DFT results

a-InGaZnO4 at a low density of 5.53 g/cm³, O atom (bonded to 1 Ga and 2 Zn; to 1 Ga and 3 Zn without the defect; 2.86 Å from the defect) at interstitial H (charge -1; as a hydroxyl; nearest metals Zn at 2.3 Å, Zn at 2.4 Å, Ga at 3.0 Å, In at 3.0 Å and Zn at 3.0 Å); HSE06 on r2SCAN geometries (remark: such values missed their lab check; a learned potential made the glass; metals trap two of the electrons, and in HSE06 such forms are almost never as stable as charge +1; includes a lasting rearrangement of the glass); NQCC C_Q for ¹⁷O: 5.01 MHz